Relaxed structures from a DFT study of an O vacancy near the interface of amorphous SiO2 on β-Ga2O3(-201)

They can include metastable forms and reference structures, such as a clean host or a free molecule. Learned potentials proposed many of the starting structures, and made any amorphous part.

A periodic cell (Ga60O155Si33), relaxed in r2SCAN:
248
Lattice="10.5862 0 0 0.3246 10.5813 0 0 0 27.0751" pbc="T T T"
Ga 4.151 6.905 0.306
Ga 8.046 0.67 0.359
Ga 10.224 3.27 0.389
O 9.791 1.268 0.769
O 1.426 3.102 0.927
O 3.735 5.216 0.902
O 5.882 7.231 0.912
O 8.08 9.463 0.912
O 8.88 6.483 1.122
O 2.053 0.334 1.168
Ga 6.409 8.904 1.332
O 10.749 8.87 1.264
O 6.961 1.666 1.435
Ga 2.093 4.708 1.407
O 3.054 8.014 1.406
O 4.153 2.428 1.477
O 6.473 4.493 1.48
O 5.137 10.147 1.549
O 0.827 5.977 1.631
O 9.245 3.795 1.864
Ga 0.096 0.233 2.156
Ga 2.451 2.065 2.248
Ga 4.746 4.117 2.187
Ga 7.54 3.213 2.348
Ga 6.696 6.159 2.317
Ga 9.053 8.532 2.301
Ga 5.329 1.236 2.361
Ga 1.448 7.603 2.423
Ga 3.527 9.617 2.443
Ga 9.706 5.497 2.617
O 7.244 8.063 2.996
O 2.806 3.887 3.105
O 0.803 1.603 3.248
O 9.564 10.128 3.244
O 1.735 9.349 3.321
O 3.48 0.811 3.438
O 5.167 5.705 3.388
O 10.094 7.34 3.424
O 5.763 2.915 3.475
O 7.995 5.414 3.535
O 6.377 0.134 3.666
O 2.356 6.557 3.749
O 4.565 8.565 3.692
O 8.501 2.296 3.773
O 0.161 4.485 3.858
Ga 10.231 2.753 4.146
Ga 8.054 0.6 4.214
Ga 4.09 6.883 4.245
Ga 1.867 4.887 4.343
Ga 6.219 9.069 4.28
Ga 1.556 9.444 5.203
Ga 3.424 0.966 5.293
Ga 5.617 3.104 5.296
Ga 7.784 5.264 5.349
Ga 9.953 7.346 5.305
O 3.229 9.873 5.841
O 5.106 1.429 5.885
O 7.287 3.588 5.91
O 1.056 7.787 5.852
O 0.065 0.054 6.004
O 9.472 5.694 5.957
O 8.733 8.54 5.988
O 7.895 0.723 6.083
O 2.275 2.193 6.052
O 10.112 2.839 6.065
O 4.422 4.283 6.054
O 6.58 6.451 6.051
O 3.858 7.049 6.096
O 6.027 9.191 6.1
O 1.712 4.949 6.161
Ga 9.407 10.058 7.05
Ga 6.109 0.381 7.141
Ga 0.713 1.584 7.056
Ga 8.326 2.475 7.078
Ga 10.516 4.561 7.134
Ga 5.053 5.819 7.11
Ga 2.1 6.704 7.114
Ga 7.207 7.951 7.125
Ga 4.246 8.829 7.112
Ga 2.914 3.685 7.154
O 9.519 1.234 8.087
O 3.303 5.439 8.137
O 5.448 7.574 8.105
O 2.701 8.235 8.116
O 7.627 9.689 8.097
O 4.867 10.375 8.126
O 6.797 1.893 8.188
O 1.123 3.33 8.164
O 8.966 3.96 8.193
O 0.56 6.1 8.155
O 1.716 0.519 8.308
O 6.103 4.737 8.32
O 8.255 6.838 8.31
O 10.425 8.966 8.25
O 3.942 2.627 8.383
Ga 9.951 7.295 8.84
Ga 7.782 5.166 8.915
Ga 1.523 9.426 8.858
Ga 3.39 0.96 8.982
Ga 5.618 3.08 8.982
Ga 9.351 1.361 9.928
Ga 0.962 3.438 10.041
Ga 3.141 5.544 9.991
Ga 5.272 7.694 9.965
Ga 7.431 9.841 9.964
O 6.995 8.113 10.421
O 9.158 10.267 10.412
O 4.834 5.988 10.482
O 0.418 1.786 10.586
O 2.642 3.893 10.616
O 9.826 7.326 10.692
O 4.188 8.943 10.686
O 1.323 9.447 10.694
O 5.976 0.39 10.823
O 3.153 1.161 10.793
O 5.614 3.255 10.836
O 7.665 5.214 10.788
O 2.032 6.792 10.758
O 10.364 4.591 10.928
O 8.319 2.306 11.262
Ga 7.985 7.054 11.614
Ga 10.227 9.188 11.61
Ga 0.505 6.194 11.689
Ga 2.698 8.386 11.745
Ga 5.744 4.939 11.815
Ga 1.493 0.711 11.905
Ga 6.424 1.86 11.988
Ga 3.551 2.817 12.017
Ga 8.778 4.15 11.984
Ga 4.669 10.467 11.962
O 8.658 8.663 12.475
O 6.38 6.488 12.64
O 10.389 0.178 12.651
O 2.943 10.017 12.697
O 4.761 1.602 12.798
O 4.202 4.436 12.847
O 0.704 7.866 12.826
Ga 9.128 1.418 12.924
O 1.935 2.318 12.928
O 8.973 5.956 12.95
O 1.429 5.167 13.009
O 3.657 7.298 12.997
O 6.972 3.694 13.167
O 5.705 9.389 13.191
O 7.482 0.758 13.341
O 9.687 3.114 13.347
Ga 3.099 5.703 13.605
Ga 7.484 9.524 13.551
Ga 0.847 3.549 13.73
Ga 5.388 7.65 13.718
Si 8.407 6.578 14.425
Si 0.556 7.883 14.459
O 7.385 7.859 14.539
Si 6.975 3.868 14.826
O 0.864 9.382 14.934
O 9.778 7.221 15.046
O 1.668 6.862 15.056
O 7.784 5.255 15.164
O 0.73 4.191 15.442
O 4.819 7.226 15.393
O 7.641 2.546 15.509
O 5.483 3.963 15.494
O 9.226 0.374 15.596
O 3.134 5.149 15.647
Si 1.497 5.495 15.946
Si 0.461 10.439 16.079
O 1.108 1.152 16.269
Si 8.074 1.252 16.37
O 3.208 2.777 16.412
Si 4.162 4.076 16.398
Si 4.829 8.02 16.756
O 3.882 9.363 16.826
O 6.822 0.339 16.865
O 6.352 8.469 17.155
Si 2.078 2.004 17.279
O 0.935 5.936 17.367
O 0.487 9.555 17.421
O 8.87 1.698 17.694
O 4.461 4.55 17.923
O 4.21 7.122 17.977
Si 6.722 9.793 17.994
O 2.964 1.042 18.202
O 8.015 4.109 18.167
O 1.25 2.953 18.306
Si 3.778 10.105 18.277
Si 10.722 6.261 18.739
O 9.1 6.394 18.662
Si 4.833 5.889 18.799
O 6.434 6.119 18.806
O 5.332 10.145 18.813
Si 8.39 2.696 18.851
Si 0.971 9.197 18.923
O 7.971 9.537 19.008
Si 7.857 5.44 19.082
O 2.562 9.415 19.128
O 0.701 7.653 19.28
O 7.033 2.139 19.554
Si 0.567 3.438 19.707
O 0.492 5.051 19.73
O 9.66 2.823 19.836
O 10.538 10.089 19.827
O 4.26 5.867 20.311
Si 8.992 9.777 20.257
O 7.873 4.954 20.625
O 1.339 3.043 21.042
O 8.119 0.432 21.118
Si 6.934 1.51 21.058
O 5.509 0.797 21.323
O 9.082 8.515 21.275
O 3.339 10.202 21.693
Si 4.361 5.552 21.917
O 3.519 2.259 22.027
Si 7.277 4.323 22.001
Si 4.113 0.78 22.14
O 7.306 2.707 22.069
O 5.711 4.692 22.138
Si 2.318 3.289 22.296
O 3.008 4.749 22.323
O 0.876 8.722 22.486
Si 9.816 8.597 22.73
Si 2.145 9.727 22.758
O 4.481 6.837 22.898
O 1.146 0.551 23.146
O 8.244 4.878 23.158
O 9.333 7.279 23.542
O 9.265 9.93 23.482
O 4.422 0.574 23.717
O 1.49 3.02 23.689
O 3.004 9.182 24.011
Si 8.26 6.184 24.112
O 6.731 6.641 24.208
Si 0.923 1.629 24.314
Si 5.225 7.195 24.328
O 5.531 8.792 24.468
Si 4.366 9.871 24.606
O 9.936 1.525 24.678
Si 9.002 0.179 24.871
O 7.689 0.681 25.639
O 8.67 5.746 25.599
O 4.319 6.763 25.58
O 1.703 1.248 25.69
O 9.943 9.633 25.887
O 4.084 10.312 26.142
O 10.719 7.102 26.354
O 1.793 9.221 26.358
Si 2.239 0.037 26.621
Si 0.332 8.662 26.686
Si 9.685 5.892 26.84

A periodic cell (Ga60O155Si33, charge +1, net moment 1 μB), relaxed in r2SCAN:
248
Lattice="10.5862 0 0 0.3246 10.5813 0 0 0 27.0751" pbc="T T T"
Ga 1.883 4.642 0.106
Ga 7.93 0.634 0.294
Ga 3.987 6.826 0.353
O 0.344 5.696 0.886
O 5.694 7.231 0.946
O 7.962 9.454 0.867
O 9.659 0.999 1.019
O 1.391 3.107 1.009
O 3.366 5.24 1.047
O 8.738 6.79 1.106
O 2.096 0.418 1.167
O 6.878 1.682 1.35
Ga 6.291 8.89 1.261
O 10.743 8.92 1.28
O 4.108 2.451 1.421
Ga 10.289 2.653 1.372
O 2.881 8.046 1.374
O 8.988 3.891 1.468
O 6.223 4.559 1.455
O 5.062 10.165 1.483
Ga 7.338 3.275 2.233
Ga 4.486 4.15 2.24
Ga 8.895 8.462 2.244
Ga 5.275 1.256 2.292
Ga 2.474 2.142 2.294
Ga 0.008 0.01 2.4
Ga 6.489 6.175 2.355
Ga 1.354 7.678 2.444
Ga 3.447 9.687 2.365
Ga 9.559 5.448 2.468
O 7.112 8.038 2.985
O 0.574 1.711 3.082
O 10.124 7.239 3.28
O 3.378 0.798 3.428
O 5.741 2.908 3.429
O 2.949 3.623 3.439
O 7.902 5.372 3.435
O 5.011 5.708 3.428
O 1.623 9.418 3.36
O 9.411 9.967 3.356
O 6.274 0.138 3.602
O 8.484 2.284 3.586
O 10.683 4.381 3.576
O 2.205 6.477 3.588
O 4.421 8.577 3.626
Ga 7.936 0.626 4.167
Ga 1.797 4.78 4.204
Ga 3.908 6.908 4.203
Ga 6.081 9.082 4.231
Ga 10.113 2.758 4.275
Ga 5.559 3.107 5.247
Ga 9.931 7.329 5.226
Ga 3.37 0.992 5.279
Ga 7.734 5.252 5.292
Ga 1.519 9.47 5.287
O 5.061 1.428 5.843
O 7.266 3.56 5.822
O 9.461 5.648 5.801
O 1.031 7.772 5.762
O 3.208 9.88 5.828
O 8.719 8.511 5.942
O 0.011 0.104 5.982
O 7.848 0.743 6.034
O 6.544 6.439 6
O 3.779 7.042 6.045
O 2.192 2.173 6.056
O 10.048 2.857 6.088
O 4.399 4.272 6.061
O 1.632 4.933 6.051
O 5.977 9.182 6.054
Ga 9.35 10.061 7.014
Ga 6.055 0.387 7.115
Ga 0.664 1.594 7.118
Ga 8.244 2.492 7.1
Ga 2.859 3.689 7.104
Ga 10.468 4.587 7.116
Ga 5.012 5.811 7.07
Ga 2.054 6.686 7.063
Ga 7.174 7.942 7.068
Ga 4.207 8.828 7.108
O 7.593 9.689 8.045
O 9.463 1.253 8.081
O 1.068 3.345 8.148
O 8.907 3.996 8.142
O 3.235 5.434 8.092
O 0.5 6.125 8.081
O 5.402 7.56 8.058
O 2.643 8.23 8.062
O 4.832 10.373 8.103
O 6.728 1.902 8.156
O 8.23 6.831 8.245
O 10.401 8.971 8.192
O 1.685 0.5 8.303
O 6.068 4.738 8.287
O 3.889 2.626 8.35
Ga 9.906 7.315 8.818
Ga 7.732 5.185 8.912
Ga 1.488 9.409 8.86
Ga 3.358 0.96 8.973
Ga 5.556 3.096 8.97
Ga 9.332 1.345 9.943
Ga 5.25 7.675 9.939
Ga 7.418 9.819 9.938
Ga 0.942 3.433 10.045
Ga 3.108 5.535 9.964
O 4.809 5.967 10.444
O 6.983 8.082 10.361
O 9.152 10.235 10.362
O 0.413 1.767 10.557
O 2.631 3.879 10.591
O 2.007 6.782 10.739
O 9.808 7.319 10.665
O 4.167 8.924 10.66
O 1.303 9.43 10.685
O 5.973 0.37 10.806
O 3.144 1.15 10.781
O 5.599 3.25 10.824
O 7.643 5.209 10.778
O 10.337 4.582 10.914
O 8.307 2.288 11.269
Ga 7.956 7.048 11.606
Ga 10.209 9.177 11.602
Ga 0.479 6.185 11.686
Ga 2.687 8.367 11.74
Ga 5.717 4.936 11.806
Ga 1.483 0.702 11.899
Ga 6.425 1.843 11.975
Ga 3.545 2.807 12.012
Ga 8.756 4.139 11.992
Ga 4.662 10.452 11.95
O 8.624 8.664 12.434
O 10.373 0.168 12.635
O 6.355 6.487 12.615
O 2.935 10.003 12.678
O 4.76 1.588 12.778
O 4.187 4.428 12.843
O 0.7 7.865 12.822
O 1.925 2.307 12.91
O 8.975 5.962 12.93
Ga 9.124 1.408 12.972
O 1.421 5.151 12.987
O 3.651 7.286 12.999
O 6.994 3.687 13.175
O 5.695 9.37 13.175
O 9.693 3.107 13.348
O 7.475 0.745 13.351
Ga 7.472 9.513 13.546
Ga 3.081 5.696 13.611
Ga 0.853 3.541 13.735
Ga 5.379 7.637 13.73
Si 8.433 6.577 14.422
O 7.395 7.845 14.518
Si 0.584 7.875 14.462
Si 7.022 3.862 14.839
O 1.682 6.822 15.035
O 9.796 7.232 15.039
O 0.915 9.36 14.964
O 7.841 5.247 15.161
O 0.783 4.17 15.449
O 4.855 7.225 15.42
O 7.689 2.543 15.539
O 5.541 3.996 15.51
O 9.313 0.403 15.605
O 3.177 5.16 15.695
Si 1.536 5.476 15.97
Si 0.538 10.437 16.105
O 1.219 1.127 16.277
Si 8.169 1.268 16.414
O 3.311 2.777 16.401
Si 4.23 4.098 16.433
Si 4.912 8.007 16.793
O 6.944 0.34 16.943
O 3.95 9.337 16.871
O 6.443 8.467 17.149
Si 2.196 1.99 17.27
O 0.96 5.934 17.378
O 0.545 9.579 17.467
O 9.016 1.726 17.704
O 4.543 4.556 17.966
O 4.349 7.116 18.047
Si 6.816 9.765 18.031
O 3.1 1.052 18.2
O 1.378 2.96 18.285
O 8.243 4.13 18.273
Si 3.867 10.102 18.31
Si 0.248 6.26 18.799
O 9.216 6.434 18.806
O 5.422 10.107 18.847
Si 8.593 2.692 18.909
Si 4.956 5.874 18.869
O 6.562 6.06 18.888
Si 1.043 9.207 18.965
O 8.042 9.463 19.06
Si 8.002 5.436 19.202
O 2.629 9.47 19.171
O 0.852 7.647 19.309
O 7.222 2.149 19.589
Si 0.761 3.422 19.72
O 0.641 5.034 19.762
O 9.871 2.767 19.898
O 10.579 10.043 19.894
Si 9.036 9.712 20.327
O 4.415 5.877 20.403
O 8.03 4.949 20.751
O 1.657 3.021 20.985
Si 7.011 1.516 21.074
O 8.097 0.341 21.187
O 5.498 0.961 21.229
O 9.149 8.47 21.373
O 3.337 10.278 21.751
Si 4.529 5.538 22.006
O 7.455 2.662 22.124
Si 7.413 4.28 22.099
Si 4.213 0.758 22.194
O 5.84 4.619 22.202
Si 2.439 3.313 22.368
O 3.156 4.762 22.404
O 3.602 2.216 22.451
O 0.912 8.745 22.621
Si 9.85 8.576 22.84
Si 2.201 9.745 22.853
O 4.749 6.777 23.046
O 8.31 4.831 23.321
O 1.225 0.544 23.352
O 4.798 0.251 23.613
O 1.422 3.126 23.644
O 9.284 9.915 23.58
O 9.337 7.266 23.67
O 3.139 9.119 24.015
Si 0.888 1.759 24.335
Si 8.393 6.094 24.32
O 9.874 1.686 24.565
O 6.869 6.516 24.647
Si 5.326 7.038 24.572
Si 4.479 9.8 24.656
Si 8.961 0.354 24.83
O 5.533 8.625 24.924
O 7.619 0.818 25.58
O 9.067 5.587 25.74
O 4.269 6.495 25.662
O 1.61 1.502 25.784
O 9.953 10.034 26.026
O 4.087 10.577 26.032
O 10.6 7.527 26.203
O 1.826 9.453 26.305
Si 2.276 0.269 26.603
Si 0.357 9.001 26.69
Si 9.774 6.361 26.958

A periodic cell (Ga60O155Si33, charge +2), relaxed in r2SCAN:
248
Lattice="10.5862 0 0 0.3246 10.5813 0 0 0 27.0751" pbc="T T T"
Ga 7.875 0.613 0.269
Ga 3.97 6.899 0.261
O 1.317 3.013 0.819
O 3.511 5.237 0.896
O 5.664 7.236 0.941
O 7.928 9.441 0.876
O 9.609 0.96 0.993
O 0.377 5.721 1.043
O 2.11 0.386 1.133
O 8.757 6.763 1.112
Ga 10.219 2.616 1.291
Ga 1.884 4.659 1.261
Ga 6.257 8.892 1.262
O 10.722 8.919 1.291
O 6.845 1.673 1.352
O 4.081 2.446 1.425
O 6.272 4.561 1.438
O 2.847 8.029 1.373
O 8.984 3.904 1.477
O 5.035 10.164 1.52
Ga 2.421 2.03 2.195
Ga 7.341 3.255 2.236
Ga 4.566 4.136 2.16
Ga 5.251 1.247 2.317
Ga 8.853 8.462 2.255
Ga 10.529 0.008 2.407
Ga 6.445 6.188 2.36
Ga 3.421 9.663 2.371
Ga 9.467 5.475 2.532
Ga 1.29 7.733 2.459
O 0.533 1.722 3.03
O 2.612 3.862 3.003
O 7.074 8.029 2.987
O 10.064 7.258 3.311
O 3.335 0.837 3.434
O 5.666 2.924 3.428
O 4.949 5.681 3.39
O 1.595 9.445 3.362
O 9.367 9.966 3.365
O 7.831 5.369 3.462
O 2.155 6.471 3.531
O 6.24 0.131 3.618
O 8.444 2.267 3.578
O 10.608 4.394 3.595
O 4.389 8.56 3.626
Ga 7.898 0.614 4.196
Ga 3.866 6.89 4.194
Ga 6.046 9.071 4.247
Ga 10.075 2.743 4.266
Ga 1.687 4.834 4.276
Ga 3.34 0.986 5.303
Ga 5.538 3.103 5.27
Ga 7.697 5.258 5.329
Ga 9.881 7.352 5.263
Ga 1.483 9.475 5.309
O 1.009 7.762 5.738
O 5.038 1.421 5.839
O 7.242 3.552 5.814
O 9.432 5.653 5.802
O 3.183 9.873 5.815
O 8.667 8.533 5.947
O 10.558 0.116 5.971
O 7.815 0.751 6.048
O 2.157 2.205 6.009
O 4.334 4.272 6.014
O 6.494 6.448 5.992
O 3.73 7.028 6.03
O 10.018 2.861 6.078
O 1.597 4.938 6.075
O 5.936 9.183 6.062
Ga 9.311 10.074 7.043
Ga 6.022 0.39 7.14
Ga 0.628 1.606 7.116
Ga 8.21 2.491 7.118
Ga 2.828 3.686 7.131
Ga 10.419 4.59 7.144
Ga 4.965 5.812 7.07
Ga 2.021 6.701 7.09
Ga 7.13 7.948 7.088
Ga 4.178 8.835 7.119
O 9.434 1.258 8.088
O 1.039 3.347 8.144
O 8.863 4.002 8.137
O 3.205 5.433 8.092
O 0.463 6.134 8.076
O 5.36 7.558 8.058
O 2.608 8.246 8.052
O 7.557 9.692 8.055
O 4.794 10.38 8.101
O 6.691 1.908 8.156
O 8.203 6.824 8.227
O 10.382 8.962 8.169
O 1.665 0.503 8.272
O 3.867 2.617 8.334
O 6.036 4.728 8.258
Ga 9.87 7.321 8.83
Ga 7.687 5.191 8.921
Ga 1.454 9.424 8.867
Ga 3.326 0.96 8.987
Ga 5.524 3.099 8.985
Ga 9.308 1.342 9.969
Ga 3.086 5.532 9.983
Ga 5.223 7.67 9.953
Ga 7.398 9.81 9.963
Ga 0.92 3.428 10.061
O 6.964 8.065 10.343
O 9.143 10.217 10.338
O 4.795 5.953 10.43
O 0.404 1.753 10.54
O 2.618 3.866 10.576
O 1.976 6.782 10.729
O 9.781 7.318 10.667
O 4.138 8.925 10.653
O 1.278 9.431 10.683
O 5.95 0.37 10.806
O 3.121 1.149 10.785
O 5.576 3.249 10.827
O 7.617 5.206 10.777
O 10.309 4.578 10.907
O 8.283 2.283 11.275
Ga 7.928 7.047 11.616
Ga 10.185 9.176 11.611
Ga 0.451 6.181 11.692
Ga 2.661 8.364 11.743
Ga 5.694 4.932 11.819
Ga 1.459 0.703 11.91
Ga 6.41 1.838 11.983
Ga 3.523 2.808 12.027
Ga 8.73 4.129 11.997
Ga 4.64 10.45 11.96
O 8.586 8.675 12.419
O 10.345 0.172 12.629
O 6.328 6.49 12.61
O 2.911 10.002 12.678
O 4.741 1.587 12.779
O 4.159 4.431 12.84
O 0.679 7.869 12.816
O 1.9 2.309 12.907
O 8.959 5.964 12.925
Ga 9.105 1.399 13.039
O 1.405 5.144 12.974
O 3.632 7.279 12.985
O 6.98 3.69 13.168
O 5.675 9.365 13.17
O 7.447 0.739 13.358
O 9.676 3.106 13.352
Ga 3.056 5.701 13.628
Ga 7.448 9.507 13.563
Ga 0.835 3.544 13.744
Ga 5.353 7.636 13.733
Si 8.425 6.575 14.427
O 7.381 7.838 14.516
Si 0.574 7.88 14.461
Si 7.012 3.861 14.839
O 1.673 6.818 15.016
O 9.786 7.236 15.035
O 0.907 9.364 14.958
O 7.837 5.242 15.158
O 4.838 7.225 15.42
O 7.676 2.539 15.53
O 5.528 4.002 15.491
O 0.764 4.178 15.45
O 9.313 0.422 15.575
O 3.164 5.16 15.685
Si 1.524 5.48 15.971
Si 0.534 10.447 16.099
O 1.217 1.133 16.266
Si 8.167 1.269 16.411
O 3.304 2.774 16.374
Si 4.221 4.096 16.42
Si 4.905 8.004 16.798
O 6.956 0.329 16.945
O 3.943 9.332 16.874
O 6.438 8.464 17.147
Si 2.198 1.994 17.26
O 0.952 5.954 17.369
O 0.531 9.592 17.462
O 9.029 1.728 17.688
O 4.539 4.546 17.951
O 4.348 7.106 18.048
Si 6.816 9.758 18.036
O 3.106 1.06 18.186
O 1.389 2.975 18.272
O 8.261 4.126 18.275
Si 3.865 10.108 18.308
Si 0.241 6.274 18.793
O 9.21 6.445 18.799
O 5.42 10.109 18.845
Si 8.614 2.686 18.904
Si 4.961 5.858 18.857
O 6.566 6.043 18.873
Si 1.038 9.217 18.959
O 8.037 9.448 19.07
Si 8.009 5.434 19.199
O 2.62 9.487 19.168
O 0.851 7.657 19.301
O 7.251 2.133 19.59
Si 0.772 3.434 19.708
O 0.634 5.044 19.75
O 9.892 2.758 19.891
O 10.573 10.043 19.895
Si 9.037 9.693 20.334
O 4.43 5.841 20.393
O 8.043 4.957 20.753
O 1.671 3.052 20.975
Si 7.038 1.509 21.077
O 8.099 0.314 21.205
O 5.521 0.971 21.232
O 9.17 8.445 21.379
O 3.378 10.273 21.742
Si 4.56 5.518 21.994
O 7.502 2.654 22.123
Si 7.44 4.271 22.098
Si 4.23 0.779 22.184
O 5.863 4.59 22.209
O 3.607 2.232 22.422
Si 2.449 3.332 22.359
O 3.177 4.775 22.424
O 0.952 8.72 22.612
Si 9.891 8.556 22.833
Si 2.23 9.74 22.827
O 4.822 6.777 23.004
O 1.219 0.537 23.291
O 8.342 4.824 23.325
O 4.793 0.318 23.632
O 1.429 3.119 23.634
O 9.332 9.905 23.567
O 9.39 7.259 23.704
O 3.166 9.137 24.01
Si 0.931 1.734 24.309
Si 8.441 6.076 24.33
Si 5.393 7.059 24.518
O 9.931 1.64 24.638
Si 4.527 9.796 24.624
O 6.919 6.5 24.68
Si 8.991 0.316 24.832
O 5.629 8.649 24.816
O 7.636 0.796 25.559
O 4.285 6.587 25.595
O 1.72 1.443 25.716
O 9.128 5.553 25.761
O 9.914 9.931 26.025
O 4.149 10.464 26.069
O 10.708 7.446 26.276
O 1.828 9.423 26.297
Si 2.324 0.215 26.561
Si 0.369 8.962 26.694
Si 9.813 6.318 26.99
